Computed values

We ran r2SCAN meta-GGA on Lu2Ni2In in Cmmm and found that its number of electrons in occupied 5s states per In atom is 1.1, its barycentre of the filled part of the In 5s band referenced to the Fermi energy is -5.85 eV, its number of electrons in occupied 5p states per In atom is 2.3 and its barycentre of the filled part of the In 5p band referenced to the Fermi energy is -2.36 eV.
When As$_3$LaZn$_3$ in Pnma is calculated with r2SCAN meta-GGA, the number of electrons in occupied 5d states per La atom is 1.9, the number of electrons in occupied 4f states per La atom is 0.2, the DOS-weighted average of E − E$_{VBM}$ over occupied La 4f states is -1.69 eV, the number of electrons in occupied 3d states per Zn atom is 10, the DOS-weighted average of E − E$_{VBM}$ over occupied Zn 3d states is -7.44 eV and the number of electrons in occupied 4s states per As atom is 1.7.
We ran r2SCAN meta-GGA on Na3GaS3 in P21/c and found that its number of electrons in occupied 4s states per Ga atom is 0.9, its DOS-weighted average of E − E$_{VBM}$ over occupied Ga 4s states is -7.00 eV, its number of electrons in occupied 4p states per Ga atom is 1.8, its number of electrons in occupied 3p states per S atom is 5.0 and its DOS-weighted average of E − E$_{VBM}$ over occupied S 3p states is -1.30 eV.
When Y8GeBi3Te4 in R-3m is calculated with r2SCAN+rVV10, the number of electrons in occupied 4d states per Y atom is 2.1, the number of electrons in occupied 4s states per Ge atom is 1.4, the barycentre of the filled part of the Ge 4s band referenced to the Fermi energy is -8.57 eV, the number of electrons in occupied 4p states per Ge atom is 3.3, the barycentre of the filled part of the Ge 4p band referenced to the Fermi energy is -2.14 eV and the number of electrons in occupied 6s states per Bi atom is 1.6.